Computed values

compound  case  functional  remark  removal energy at the easiest site found, with any ligands taken from the surface [eV]
initially bare Al(100), after adsorbing 3.1 Cl per nm²  removal of one surface atom as AlCl3(g), 1.27 nm² cell  rev-vdW-DF2//r²SCAN+rVV10  not checked against measurements; a rebuilt layer, which a real surface needn't reach; an upper bound  1.55